compound & symmetry & method & volume [Å³ per atom] \\
\hline
Pb$_2$SeTe & Imma & GFN1-xTB (tight binding) & 28 \\
YLuAg4O8 & I-4 & SevenNet-l3i5 (machine-learned potential) & 13 \\